First-principles data

Calculations on corundum-type Co₂O₃ with r²SCAN yield a density of 6.54 g/cm³, an energy above competing phases of -39 meV/atom and a cohesive energy of 4.92 eV/atom. When Co2O3 (phase not stated) is measured, the density is 5.18 g/cm³ (288 to 298 K).
Calculations on AlMnSi (No. 63) (without spin polarization) with r²SCAN yield a density of 4.93 g/cm³, a cohesive energy of 3.68 eV/atom and a states at Fermi level of 0.724 per eV per atom.
Calculations on Ti₃HfO₅ (No. 44) with r2SCAN+U (remark: the magnetic order is undecided) yield a net moment of 0.07 μB per atom.
Calculations on IrScSi (No. 62) with r²SCAN yield a volume of 15.9 Å³ per atom.
With r2SCAN+rVV10, we obtain for LaCuSiTe4 (P-1) a volume of 30.4 Å³ per atom.
With r2SCAN+rVV10, we obtain for SnIn₂O₄ (No. 14) a density of 6.08 g/cm³, an energy above competing phases of 164 meV/atom and a cohesive energy of 4.50 eV/atom.
With r²SCAN, we obtain for MgSmBa₂N₃ (No. 62) a volume of 19.3 Å³ per atom.
Calculations on Sn₃InAuCs₄ (No. 9) with r²SCAN yield a volume of 43.6 Å³ per atom.
With r²SCAN, we obtain for CaSrS₂ (No. 141) a shear modulus of 38 GPa and a Young's modulus of 94 GPa.
With r²SCAN, we obtain for AlScCu₂O₄ (No. 60) a density of 4.86 g/cm³, an energy above competing phases of 46 meV/atom and a cohesive energy of 5.75 eV/atom.
With HSE, we obtain for VFeCs₂Se₄ (No. 93) a mean altermagnetic splitting in HSE06 of 0.137 eV.
With r²SCAN, we obtain for Fe6Zn (I4/mmm) a largest atomic moment of 2.83 μB, a magnetisation of 2.20 T, a size of the spin polarisation at Fermi level of 51 % and a lead of parallel spins over the best other order of 35 meV per magnetic atom.
With r²SCAN, we obtain for the (111) surface plane of L12 Pt₃Mn (No. 221) a surface energy of 1.79 J/m².
Calculations on MoSnN (No. 147) with r2SCAN+rVV10 yield a density of 6.64 g/cm³, an energy above competing phases of 122 meV/atom, a cohesive energy of 5.04 eV/atom and a states at Fermi level of 0.21 per eV per atom.
With r2SCAN+U, we obtain for V₂Fe₃CoO₁₀ (No. 5) an energy of formation of -1.91 eV per atom.
Calculations on Au₃KGeS₄ (No. 19) with r²SCAN yield an energy of formation of -0.50 eV per atom.
With r2SCAN+U, we obtain for Ni₄BaO₈ (No. 166) a density of 4.68 g/cm³ and an energy above competing phases of 48 meV/atom.
With r²SCAN, we obtain for Cu₅Co₃Mg₈Sb₈ (No. 160) (remark: the magnetic order is undecided) a net moment of 0.13 μB per atom.
Calculations on Os₂Mn₃Nb (No. 155) (without spin polarization) with r²SCAN yield a density of 13.47 g/cm³, a cohesive energy of 5.02 eV/atom and a states at Fermi level of 1.069 per eV per atom.
Calculations on AgCuZr2N2S2 (Pm) with HSE yield a calculated least direct gap of 2.19 eV and a calculated band gap with spin-orbit coupling of 2.19 eV.
With G₀W₀@HSE06, we obtain for Ni₃HgSbO₈ (No. 166) (start: HSE06) a band gap by G0W0 from HSE06 of 1.67 eV, a least direct gap within one spin by G0W0 from HSE06 of 1.89 eV, a splitting of the conduction edge between the spins by G0W0 from HSE06 of 0.22 eV and a splitting of the valence edge between the spins by G0W0 from HSE06 of 0.41 eV.
With r²SCAN, we obtain for MoGaCuO₅ (No. 60) an energy of formation of -1.76 eV per atom.
Calculations on CoGeMo2Se6 (P21/c) with r2SCAN+rVV10 yield an energy of formation of -0.53 eV per atom.
With r²SCAN, we obtain for CuNiW₂ (No. 147) a density of 15.03 g/cm³, an energy above competing phases of 75 meV/atom, a cohesive energy of 6.07 eV/atom and a states at Fermi level of 0.51 per eV per atom.